- amorphous SiO₂ with 4.1 OH/nm², band of the antisymmetric Si-O stretch of O bonded to C and Si (mixed with the skeletal bend at Si bonded to C and three O; O-C stretch of CH3 bonded to O; one mode per cell) at the reacting site after the step O-H* + Si(nPr)(OMe)3 → O-Si(nPr)(OMe)2* + MeOH, cell area 1.5 nm²: r2SCAN+rVV10 (remark: such values missed their lab check in r2SCAN+rVV10; one small patch, and a learned potential made the glass; the product may have lower forms) harmonic wavenumber 833 cm-1
- β-Si3N4(0001) with 6.0 NH2 and 6.0 NH per nm², band of the antisymmetric N-H stretch of weakly hydrogen-bonded NH2 bonded to Hf and Si (the lower in wavenumber of 2 such; one mode per cell) at the reacting site after the step N-H* + N-Hf(NH2)3* → (N)2Hf(NH2)2* + NH3 (earlier: HfCl4 binds at N-H and loses Cl as HCl, then NH3 replaces the grafted group's Cl with NH2, releasing HCl (three times)), 1.5 nm² cell: PBEsol (remark: such values missed their lab check in r2SCAN+rVV10; the product may have lower forms) harmonic wavenumber 3407 cm-1
- wurtzite GaN (P63mc), B on Ga's site next to Mn on Ga's site, charge 0, C1 symmetry, local vibrational mode: the highest of 9: HSE06 at r2SCAN's lattice (remark: may lie within the host's longitudinal optical band) harmonic wavenumber 796 cm-1
- amorphous HfO₂ with 6.7 OH/nm², band of the bend of OH bonded to two Hf (the highest in wavenumber of 6 such; one mode per cell) at the reacting site before the step O-H* + O-HfCl3* → (O)2HfCl2* + HCl (earlier: HfCl4 binds at O-H and loses Cl as HCl), cell area 1.2 nm²: PBEsol (remark: such values missed their lab check in r2SCAN+rVV10; one small patch, and a learned potential made the glass) harmonic wavenumber 1299 cm-1
- hydroxylated α-Al₂O₃(0001) surface with 15.3 bridging OH groups per nm², band of the bend of OH bonded to two Al (the higher in wavenumber of 2 such; 5 modes per cell) at the reacting site before the step O-H* + RuCp2 → O-Ru(C5H5)* + CpH, cell area 1.4 nm²: r2SCAN+rVV10 (remark: such values missed their lab check in r2SCAN+rVV10) harmonic wavenumber (intensity-weighted mean) 932 cm-1, harmonic wavenumber with D in place of H 699 cm-1
- Ru(0001), with a quarter layer of O in hcp hollows (2×2), band of the rock of CH3 bonded to N (the highest in wavenumber of 3 such; one mode per cell) at the reacting site after the step SiMe3(NMe2) → SiMe3* + NMe2*, 1.0 nm² cell: r2SCAN+rVV10 (remark: such values missed their lab check in r2SCAN+rVV10; the product may have lower forms) harmonic wavenumber 1209 cm-1
- amorphous InGaZnO₄ with 6.9 OH/nm², band of the bend of OH bonded to Ga and In (mixed with the antisymmetric deformation of SiH3 bonded to O; the higher in wavenumber of 2 such; 2 modes per cell) at the reacting site before the step O-H* + O-SiH3* → (O)2SiH2* + H2 (earlier: SiH3(NiPr2) binds at O-H and loses NiPr2 as HNiPr2), cell area 1.2 nm²: rev-vdW-DF2 (remark: such values missed their lab check in r2SCAN+rVV10; one small patch, and a learned potential made the glass) harmonic wavenumber (intensity-weighted mean) 941 cm-1
- diamond cubic Si, S_Si–Cᵢ pair, charge +1, Cs symmetry, local vibrational mode: the 2nd highest of 2: PBEsol at r2SCAN's lattice harmonic wavenumber (64-site cell, one k-point) 779 cm-1
- 4H-SiC, P_Si–v_Si pair, 4H polytype, charge -3, Cs symmetry, local vibrational mode: the highest of 3 found about its light atoms, mainly a stretch of C-P: HSE06 at r2SCAN's lattice (remark: the defect has a further local mode, which wasn't calculated) harmonic wavenumber 1049 cm-1
- 2H-AlN, Y_Al–Hᵢ pair, charge -1, Cs symmetry, local vibrational mode: the highest of 3, mainly a stretch of Y-H: RPBE at r2SCAN's lattice harmonic wavenumber 1717 cm-1
- zinc-blende GaAs (F-43m, No. 216), O_As–Hᵢ pair, charge +2, Cs symmetry, local vibrational mode: the highest of 5, mainly a stretch of O-H: HSE06 at r2SCAN's lattice harmonic wavenumber (64-site cell, one k-point) 3692 cm-1
- bare (110)-oriented Mo, band of the Mo-C stretch of C bonded to three Mo, O and W (mixed with the skeletal bend at C bonded to O and W; skeletal bend at W bonded to five C and four Mo; the higher in wavenumber of 2 such; one mode per cell) at the reacting site after the step W(CO)6 → W(CO)5* + CO*, cell area 1.1 nm²: PBEsol (remark: such values missed their lab check in r2SCAN+rVV10; the product may have lower forms) harmonic wavenumber 458 cm-1
- MgO (Fm-3m), N on O's site next to N on O's site, charge +3, C2v symmetry, local vibrational mode: the 2nd highest of 2, an asymmetric Mg-N-Mg stretch: r²SCAN (remark: its lab check passed, but had no case like this) harmonic wavenumber 776 cm-1, harmonic wavenumber (¹⁵N in place of ¹⁴N at both of the defect's N) 766 cm-1
- molybdenite (MoS₂) (P6₃/mmc, No. 194), O_S–Ti_Mo pair, 2H polytype, at the measured lattice, charge -1, Cs symmetry, local vibrational mode: the highest of 3: r²SCAN harmonic wavenumber 556 cm-1, harmonic wavenumber (¹⁸O in place of ¹⁶O at the defect's O) 530 cm-1
- β-Ga2O3 (C2/m), Li on Ga's site next to Si on Ga's site, charge +1, at a 4-fold site of Ga, C1 symmetry, local vibrational mode: the 2nd highest of 3, mainly a stretch of O-Si: HSE06 at r2SCAN's lattice (remark: its lab check passed, but had no case like this; may lie within the host's longitudinal optical band) harmonic wavenumber 864 cm-1
- zinc-blende ZnSe (F-43m, No. 216), v_Zn–Hᵢ pair, charge -1, C3v symmetry, local vibrational mode: the 2nd highest of 2, a bend or wag of H across its bond to Se, 2-fold degenerate: HSE06 at r2SCAN's lattice harmonic wavenumber (64-site cell, one k-point) 511 cm-1
- bare (111)-oriented Ir, band of the antisymmetric Pt-C stretch of CH3 bonded to Pt (one mode per cell) at the reacting site after the step Pt(MeCp)Me3 → Pt(MeCp)Me2* + Me*, cell area 1.0 nm²: PBEsol (remark: such values missed their lab check in r2SCAN+rVV10; other bonds also changed, which the equation doesn't show; the product may have lower forms) harmonic wavenumber 506 cm-1
- ZnO(0001) (wurtzite, hydroxylated, bridging OH 5.6/nm²), gain peak (mostly the O-H stretch of hydrogen-bonded OH bonded to Hf and Zn) in the infrared difference spectrum (after less before, reacting groups only, field normal to the surface, 20 cm-1 line width) of the step O-H* + HfCl4 → O-HfCl3* + HCl, cell area 1.1 nm²: r2SCAN+rVV10 (remark: such values missed their lab check in r2SCAN+rVV10; the slab has an unscreened polarization field; the product may have lower forms) harmonic wavenumber 1991 cm-1